Calculated properties

BH2(ads) on F-precovered Ru(0001) with an F areal density of 11.8 × 10^14 cm⁻², cell cross-section 1.02 nm^2
functional: optB88-vdW//rev-vdW-DF2
remark: the same calculation in rev-vdW-DF2 missed its lab check on clean surfaces
formation energy (against BH3(g) and H2(g)): -0.91 eV
change in adsorption energy from the clean surface (positive if weaker): 1.19 eV

substitutional nitrogen impurity (N_O) in low-density (5.24 g cm⁻³) amorphous InGaZnO4, site bonds in the undoped host: Ga–O 1.82 Å, Zn–O 1.90 Å, In–O 2.11 Å, E_F = E_VBM + E_g, atomic references ½N2 and ½O2
functional: DFT-HSE06
remark: a learned potential made the glass; not checked against measurements, and a related check on crystals missed; one site in one model; includes a lasting rearrangement of the glass
formation energy (charge -1): 3.76 eV

adsorbed Mo(CH2CHCH2)(CO) on Mo(110)
functional: optB88-vdW//rev-vdW-DF2
remark: the same calculation in rev-vdW-DF2 missed its lab check
formation energy (against Mo(s), CH4(g), H2O(g) and H2(g)): 2.54 eV

RhO(EtCp) adsorbed on Rh(211)
functional: rev-vdW-DF2
remark: this method missed its lab check; a bond is so stretched that an adsorbate may be little more than its pieces
formation energy (against Rh(s), CH4(g), H2O(g) and H2(g)): 4.80 eV